{"formula": "Sc2Ir5SiB2", "sg": "P4/mbm", "xc": "r2SCAN", "elongation of the equilibrium shape": 1, "flatness of the equilibrium shape": 1.14, "mean surface energy of the equilibrium shape [J/m²]": 2.08, "formation energy of a 5 nm particle [eV per atom]": -0.711, "sphericity of the equilibrium shape": 0.95}
{"formula": "HgBiAs", "sg": "P3m1", "xc": "r2SCAN+rVV10", "elongation of the equilibrium shape": 1, "flatness of the equilibrium shape": 1.146, "share of the equilibrium shape on its main form of face [%]": 27, "mean surface energy of the equilibrium shape [J/m²]": 0.46, "formation energy of a 5 nm particle [eV per atom]": 0.152, "sphericity of the equilibrium shape": 0.96}
{"formula": "Cs2LiGaP2", "sg": "Ibam", "xc": "r2SCAN+rVV10", "elongation of the equilibrium shape": 1.08, "flatness of the equilibrium shape": 2.55, "share of the equilibrium shape on its main form of face [%]": 54, "mean surface energy of the equilibrium shape [J/m²]": 0.308, "formation energy of a 5 nm particle [eV per atom]": -0.605, "sphericity of the equilibrium shape": 0.78}
{"formula": "Hg4ZnTeSe4", "sg": "I-4m2", "xc": "r2SCAN+rVV10", "elongation of the equilibrium shape": 1, "flatness of the equilibrium shape": 1.37, "share of the equilibrium shape on its main form of face [%]": 44, "mean surface energy of the equilibrium shape [J/m²]": 0.29, "formation energy of a 5 nm particle [eV per atom]": -0.243, "sphericity of the equilibrium shape": 0.90}
{"formula": "pyroxmangite (manganese(II) metasilicate)", "xc": "r2SCAN+U", "elongation of the equilibrium shape": 1.53, "flatness of the equilibrium shape": 1.368, "share of the equilibrium shape on its main form of face [%]": 31, "mean surface energy of the equilibrium shape [J/m²]": 0.97, "formation energy of a 5 nm particle [eV per atom]": -2.609}
{"formula": "magnesium metaniobate (MgNb2O6)", "sg": "C2/m", "xc": "r2SCAN", "elongation of the equilibrium shape": 1.12, "flatness of the equilibrium shape": 1.249, "share of the equilibrium shape on its main form of face [%]": 36, "mean surface energy of the equilibrium shape [J/m²]": 0.78, "formation energy of a 5 nm particle [eV per atom]": -2.839, "sphericity of the equilibrium shape": 0.90}
{"formula": "Sm2CuAs3O", "sg": "Pnma", "xc": "r2SCAN", "elongation of the equilibrium shape": 1.05, "flatness of the equilibrium shape": 1.022, "share of the equilibrium shape on its main form of face [%]": 27, "mean surface energy of the equilibrium shape [J/m²]": 0.95, "formation energy of a 5 nm particle [eV per atom]": -1.474, "sphericity of the equilibrium shape": 0.91}
{"formula": "InSn2Bi", "sg": "I-42d", "xc": "r2SCAN+rVV10", "elongation of the equilibrium shape": 1, "flatness of the equilibrium shape": 1.04, "mean surface energy of the equilibrium shape [J/m²]": 0.511, "formation energy of a 5 nm particle [eV per atom]": 0.231, "sphericity of the equilibrium shape": 0.94}
{"formula": "In4SbSe3", "sg": "I4/mmm", "xc": "r2SCAN+rVV10", "elongation of the equilibrium shape": 1.01, "flatness of the equilibrium shape": 1, "share of the equilibrium shape on its main form of face [%]": 54, "mean surface energy of the equilibrium shape [J/m²]": 0.44, "formation energy of a 5 nm particle [eV per atom]": -0.387, "sphericity of the equilibrium shape": 0.93}
{"formula": "Sc3S4", "sg": "P63/m", "xc": "r2SCAN", "elongation of the equilibrium shape": 1.13, "flatness of the equilibrium shape": 1, "share of the equilibrium shape on its main form of face [%]": 55, "mean surface energy of the equilibrium shape [J/m²]": 0.64, "formation energy of a 5 nm particle [eV per atom]": -2.011, "sphericity of the equilibrium shape": 0.93}
{"formula": "Mg2ZrCu", "sg": "I4/mmm", "xc": "r2SCAN", "elongation of the equilibrium shape": 1, "flatness of the equilibrium shape": 1.13, "share of the equilibrium shape on its main form of face [%]": 20, "mean surface energy of the equilibrium shape [J/m²]": 1.412, "formation energy of a 5 nm particle [eV per atom]": 0.130, "sphericity of the equilibrium shape": 0.96}
{"formula": "MnCu5", "sg": "C2/m", "xc": "r2SCAN", "elongation of the equilibrium shape": 1.01, "flatness of the equilibrium shape": 1.01, "mean surface energy of the equilibrium shape [J/m²]": 1.602, "formation energy of a 5 nm particle [eV per atom]": 0.150, "sphericity of the equilibrium shape": 0.93}
{"formula": "zinc-blende beryllium telluride", "xc": "r2SCAN+rVV10", "elongation of the equilibrium shape": 1, "flatness of the equilibrium shape": 1, "mean surface energy of the equilibrium shape [J/m²]": 0.589, "formation energy of a 5 nm particle [eV per atom]": -0.352, "sphericity of the equilibrium shape": 0.90}
{"formula": "CrMoO4", "sg": "Cmmm", "xc": "r2SCAN", "remark": "with most of the surface rearranged", "elongation of the equilibrium shape": 1.19, "flatness of the equilibrium shape": 1.26, "share of the equilibrium shape on its main form of face [%]": 33, "sphericity of the equilibrium shape": 0.90}
{"formula": "CeCoSb2", "sg": "P4/nmm", "xc": "r2SCAN+rVV10", "elongation of the equilibrium shape": 1, "flatness of the equilibrium shape": 1.14, "mean surface energy of the equilibrium shape [J/m²]": 1.06, "formation energy of a 5 nm particle [eV per atom]": -0.502, "sphericity of the equilibrium shape": 0.96, "share of the equilibrium shape on {001} [%]": 3.7}
{"formula": "magnesium scandium sulfide thiospinel", "xc": "r2SCAN", "remark": "with most of the surface rearranged", "elongation of the equilibrium shape": 1, "flatness of the equilibrium shape": 1, "share of the equilibrium shape on its main form of face [%]": 66, "mean surface energy of the equilibrium shape [J/m²]": 0.703, "formation energy of a 5 nm particle [eV per atom]": -1.936, "sphericity of the equilibrium shape": 0.90}
{"formula": "LiCu4Zn8", "sg": "I4/mmm", "xc": "r2SCAN+rVV10", "elongation of the equilibrium shape": 1, "flatness of the equilibrium shape": 1.054, "share of the equilibrium shape on its main form of face [%]": 30, "mean surface energy of the equilibrium shape [J/m²]": 1.48, "formation energy of a 5 nm particle [eV per atom]": 0.036, "sphericity of the equilibrium shape": 0.97}
{"formula": "ordered HgSe0.5S0.5", "sg": "R3m", "xc": "r2SCAN+rVV10", "elongation of the equilibrium shape": 1.04, "flatness of the equilibrium shape": 1, "share of the equilibrium shape on its main form of face [%]": 49, "mean surface energy of the equilibrium shape [J/m²]": 0.329, "formation energy of a 5 nm particle [eV per atom]": -0.135, "sphericity of the equilibrium shape": 0.92}
{"formula": "orthorhombic Ca2Si", "sg": "Pnma", "xc": "r2SCAN+rVV10", "elongation of the equilibrium shape": 1.02, "flatness of the equilibrium shape": 1.02, "share of the equilibrium shape on its main form of face [%]": 15, "mean surface energy of the equilibrium shape [J/m²]": 0.916, "formation energy of a 5 nm particle [eV per atom]": -0.361, "sphericity of the equilibrium shape": 0.96}
{"formula": "ordered Ga0.75Al0.25N", "sg": "Pm", "xc": "r2SCAN", "elongation of the equilibrium shape": 1.37, "flatness of the equilibrium shape": 1.045, "share of the equilibrium shape on its main form of face [%]": 26}
{"formula": "FeB-type YPt", "sg": "Pnma", "xc": "r2SCAN", "elongation of the equilibrium shape": 1.05, "flatness of the equilibrium shape": 1.109, "share of the equilibrium shape on its main form of face [%]": 35, "mean surface energy of the equilibrium shape [J/m²]": 1.28, "formation energy of a 5 nm particle [eV per atom]": -1.126, "sphericity of the equilibrium shape": 0.94}
{"formula": "perovskite-type GdRh3B", "xc": "r2SCAN", "elongation of the equilibrium shape": 1, "flatness of the equilibrium shape": 1, "share of the equilibrium shape on its main form of face [%]": 37, "mean surface energy of the equilibrium shape [J/m²]": 2.175, "formation energy of a 5 nm particle [eV per atom]": -0.544, "sphericity of the equilibrium shape": 0.97}
{"formula": "UTi4N4", "sg": "I4/m", "xc": "r2SCAN", "elongation of the equilibrium shape": 1, "flatness of the equilibrium shape": 1.03, "share of the equilibrium shape on its main form of face [%]": 35.6, "mean surface energy of the equilibrium shape [J/m²]": 2.17, "formation energy of a 5 nm particle [eV per atom]": -1.485, "sphericity of the equilibrium shape": 0.95}
{"formula": "Sr2Ta5O9", "sg": "P4/mmm", "xc": "r2SCAN+rVV10", "elongation of the equilibrium shape": 1, "flatness of the equilibrium shape": 1.13, "share of the equilibrium shape on its main form of face [%]": 30, "mean surface energy of the equilibrium shape [J/m²]": 1.721, "formation energy of a 5 nm particle [eV per atom]": -2.685, "sphericity of the equilibrium shape": 0.91}
{"formula": "Ag2HgSnTe4", "sg": "I-42m", "xc": "r2SCAN+rVV10", "remark": "with most of the surface rearranged", "elongation of the equilibrium shape": 1, "flatness of the equilibrium shape": 1.14, "share of the equilibrium shape on its main form of face [%]": 49, "mean surface energy of the equilibrium shape [J/m²]": 0.357, "formation energy of a 5 nm particle [eV per atom]": -0.044, "sphericity of the equilibrium shape": 0.93}
{"formula": "Sc5ZrN4", "sg": "C2/m", "xc": "r2SCAN", "elongation of the equilibrium shape": 1.01, "flatness of the equilibrium shape": 1.09, "share of the equilibrium shape on its main form of face [%]": 62, "mean surface energy of the equilibrium shape [J/m²]": 1.32, "formation energy of a 5 nm particle [eV per atom]": -1.534, "sphericity of the equilibrium shape": 0.82}
{"formula": "Y3Au", "sg": "Pnma", "xc": "r2SCAN", "elongation of the equilibrium shape": 1.01, "flatness of the equilibrium shape": 1, "share of the equilibrium shape on its main form of face [%]": 17, "mean surface energy of the equilibrium shape [J/m²]": 1.10, "formation energy of a 5 nm particle [eV per atom]": -0.263, "sphericity of the equilibrium shape": 0.97}
{"formula": "La4Bi2Te", "sg": "I-42d", "xc": "r2SCAN+rVV10", "elongation of the equilibrium shape": 1, "flatness of the equilibrium shape": 1.03, "share of the equilibrium shape on its main form of face [%]": 16, "mean surface energy of the equilibrium shape [J/m²]": 0.945, "formation energy of a 5 nm particle [eV per atom]": -1.026, "sphericity of the equilibrium shape": 0.98}
{"formula": "ordered HgTe0.8S0.2", "sg": "I-4", "xc": "r2SCAN+rVV10", "elongation of the equilibrium shape": 1.091, "flatness of the equilibrium shape": 1, "mean surface energy of the equilibrium shape [J/m²]": 0.27, "formation energy of a 5 nm particle [eV per atom]": -0.088, "sphericity of the equilibrium shape": 0.92}
{"formula": "Th3P4-type U3As4", "xc": "r2SCAN+rVV10", "elongation of the equilibrium shape": 1, "flatness of the equilibrium shape": 1, "mean surface energy of the equilibrium shape [J/m²]": 1.34, "formation energy of a 5 nm particle [eV per atom]": -0.819, "sphericity of the equilibrium shape": 0.98, "share of the equilibrium shape on {100} [%]": 2.4}
{"formula": "Mn5Si3-type Y5Si3", "xc": "r2SCAN", "elongation of the equilibrium shape": 1, "flatness of the equilibrium shape": 1.25, "share of the equilibrium shape on its main form of face [%]": 26, "mean surface energy of the equilibrium shape [J/m²]": 1.31, "formation energy of a 5 nm particle [eV per atom]": -0.534, "sphericity of the equilibrium shape": 0.97}
{"formula": "TiCu3Zn", "sg": "Cmcm", "xc": "r2SCAN", "elongation of the equilibrium shape": 1.02, "flatness of the equilibrium shape": 1.02, "share of the equilibrium shape on its main form of face [%]": 29, "mean surface energy of the equilibrium shape [J/m²]": 1.86, "formation energy of a 5 nm particle [eV per atom]": 0.056, "sphericity of the equilibrium shape": 0.95}